DFT results

Sb$_2$ScY in #166
functional: r²SCAN+rVV10
field gradient Vzz (Y): 0.29 ×10²¹ V/m²
field gradient's asymmetry (Y): 0.00
field gradient Vzz (Sc): -0.05 ×10²¹ V/m²
field gradient's asymmetry (Sc): 0.00
quadrupole coupling size (Sc): 0.263 MHz
highest NQR line (Sc): 0.056 MHz

C4H16In2N2Sb2Se7 in C2/c
functional: r²SCAN+rVV10
field gradient Vzz (N): 1.61 ×10²¹ V/m²
field gradient's asymmetry (N): 0.91
quadrupole coupling size (N): 0.795 MHz
highest NQR line (N): 0.776 MHz
field gradient Vzz (In): 4.04 ×10²¹ V/m²
field gradient's asymmetry (In): 0.72

Na$_5$NbP$_4$Yb in #9
functional: r2SCAN
field gradient Vzz (Nb): -2.89 ×10²¹ V/m²
field gradient's asymmetry (Nb): 0.61
quadrupole coupling size (Nb): 22.3 MHz
highest NQR line (Nb): 3.61 MHz

CuFeSb in #129
functional: r2SCAN
field gradient Vzz (Sb): -9.91 ×10²¹ V/m²
field gradient's asymmetry (Sb): 0.00
quadrupole coupling size (Sb): 130 MHz
highest NQR line (Sb): 39.0 MHz

C$_{38}$H$_{38}$O$_2$ in #2
functional: r²SCAN+rVV10
field gradient Vzz (O): 17.1 ×10²¹ V/m²
field gradient's asymmetry (O): 0.66
quadrupole coupling size (O): 10.6 MHz
highest NQR line (O): 2.96 MHz

K$_6$S$_4$Zn in #186
functional: r²SCAN+rVV10
field gradient Vzz (Zn): 0.152 ×10²¹ V/m²
field gradient's asymmetry (Zn): 0.00
quadrupole coupling size (Zn): 0.449 MHz
highest NQR line (Zn): 0.135 MHz

PS$_2$Se$_3$Th$_6$ in #12
functional: r²SCAN+rVV10
field gradient Vzz (P): 0.38 ×10²¹ V/m²
field gradient's asymmetry (P): 0.31
field gradient Vzz (S): 0.40 ×10²¹ V/m²
field gradient's asymmetry (S): 0.00
quadrupole coupling size (S): 0.668 MHz
highest NQR line (S): 0.334 MHz

Al$_2$ScZr$_2$ in #127
functional: r2SCAN
field gradient Vzz (Sc): 1.89 ×10²¹ V/m²
field gradient's asymmetry (Sc): 0.00
quadrupole coupling size (Sc): 10.1 MHz
highest NQR line (Sc): 2.16 MHz
field gradient Vzz (Zr): -9.77 ×10²¹ V/m²
field gradient's asymmetry (Zr): 0.66

AgAsEu in #194
functional: r2SCAN
field gradient Vzz (As): -9.88 ×10²¹ V/m²
field gradient's asymmetry (As): 0.00
quadrupole coupling size (As): 74.3 MHz
highest NQR line (As): 37.2 MHz

BaCaPt$_2$Sn$_2$ in #164
functional: r2SCAN
field gradient Vzz (Ba): -7.12 ×10²¹ V/m²
field gradient's asymmetry (Ba): 0.00
quadrupole coupling size (Ba): 40.6 MHz
highest NQR line (Ba): 20.3 MHz
field gradient Vzz (Ca): 1.40 ×10²¹ V/m²
field gradient's asymmetry (Ca): 0.00

Cl$_5$CoKMn in #15
functional: r²SCAN+U+rVV10
field gradient Vzz (K): 1.96 ×10²¹ V/m²
field gradient's asymmetry (K): 0.21
quadrupole coupling size (K): 2.85 MHz
highest NQR line (K): 1.44 MHz
field gradient Vzz (Co): -1.93 ×10²¹ V/m²
field gradient's asymmetry (Co): 0.84

SrGe2O3S2 in P21/c
functional: r2SCAN
field gradient Vzz (Sr): -1.95 ×10²¹ V/m²
field gradient's asymmetry (Sr): 0.52
quadrupole coupling size (Sr): 14.4 MHz
highest NQR line (Sr): 2.35 MHz

BrIInRb in #123
functional: r²SCAN+rVV10
field gradient Vzz (Rb): 0.178 ×10²¹ V/m²
field gradient's asymmetry (Rb): 0.00
quadrupole coupling size (Rb): 0.575 MHz
highest NQR line (Rb): 0.288 MHz
field gradient Vzz (In): -4.78 ×10²¹ V/m²
field gradient's asymmetry (In): 0.00

Ni$_6$P$_5$Sc$_2$ in #139
functional: r2SCAN
field gradient Vzz (Sc): -0.81 ×10²¹ V/m²
field gradient's asymmetry (Sc): 0.00
quadrupole coupling size (Sc): 4.31 MHz
highest NQR line (Sc): 0.924 MHz

AcAl$_3$B$_4$O$_{12}$ in #155
functional: r2SCAN
field gradient Vzz (Al): 0.55 ×10²¹ V/m²
field gradient's asymmetry (Al): 0.04
quadrupole coupling size (Al): 1.96 MHz
highest NQR line (Al): 0.587 MHz
field gradient Vzz (Ac): -18.0 ×10²¹ V/m²
field gradient's asymmetry (Ac): 0.00

Ga$_2$O$_7$Si$_2$ in #12
functional: r2SCAN
field gradient Vzz (Ga): 8.56 ×10²¹ V/m²
field gradient's asymmetry (Ga): 0.13
quadrupole coupling size (Ga): 35.4 MHz
highest NQR line (Ga): 17.8 MHz
field gradient Vzz (Si): 2.07 ×10²¹ V/m²
field gradient's asymmetry (Si): 0.19

Br$_2$ClRb$_3$ in #71
functional: r²SCAN+rVV10
field gradient Vzz (Br): 0.51 ×10²¹ V/m²
field gradient's asymmetry (Br): 0.29
quadrupole coupling size (Br): 3.80 MHz
highest NQR line (Br): 1.93 MHz
field gradient Vzz (Cl): -0.42 ×10²¹ V/m²
field gradient's asymmetry (Cl): 0.66

GeSc$_6$Se$_3$Si$_2$ in #12
functional: r2SCAN
field gradient Vzz (Ge): -1.96 ×10²¹ V/m²
field gradient's asymmetry (Ge): 0.38
quadrupole coupling size (Ge): 9.27 MHz
highest NQR line (Ge): 1.53 MHz
field gradient Vzz (Si): -0.72 ×10²¹ V/m²
field gradient's asymmetry (Si): 0.08

Li$_3$Pu$_3$S$_8$V in #166
functional: r2SCAN
field gradient Vzz (Li): 0.03 ×10²¹ V/m²
field gradient Vzz (V): 5.70 ×10²¹ V/m²
field gradient's asymmetry (V): 0.00
quadrupole coupling size (V): 7.17 MHz
highest NQR line (V): 1.54 MHz

C2H4AgN5O5 in Cc, #9
functional: r²SCAN+rVV10
field gradient Vzz (Ag): -11.3 ×10²¹ V/m²
field gradient's asymmetry (Ag): 0.28

AgF$_8$KTl$_2$ in #47
functional: r2SCAN
field gradient Vzz (K): -2.96 ×10²¹ V/m²
field gradient's asymmetry (K): 0.08
quadrupole coupling size (K): 4.32 MHz
highest NQR line (K): 2.16 MHz
field gradient Vzz (Tl): 3.85 ×10²¹ V/m²
field gradient's asymmetry (Tl): 0.12

ScSeTe in #63
functional: r²SCAN+rVV10
field gradient Vzz (Sc): 1.07 ×10²¹ V/m²
field gradient's asymmetry (Sc): 0.01
quadrupole coupling size (Sc): 5.67 MHz
highest NQR line (Sc): 1.22 MHz
field gradient Vzz (Te): 62.1 ×10²¹ V/m²
field gradient's asymmetry (Te): 0.31

BiF3 in Cmcm
functional: r²SCAN+rVV10
field gradient Vzz (Bi): -11.6 ×10²¹ V/m²
field gradient's asymmetry (Bi): 0.38
quadrupole coupling size (Bi): 118 MHz
highest NQR line (Bi): 19.5 MHz

LaPtCuGa2 in P4/nmm
functional: r2SCAN
field gradient Vzz (La): 8.44 ×10²¹ V/m²
field gradient's asymmetry (La): 0.00
quadrupole coupling size (La): 42.0 MHz
highest NQR line (La): 9.01 MHz
field gradient Vzz (Cu): 2.05 ×10²¹ V/m²
field gradient's asymmetry (Cu): 0.00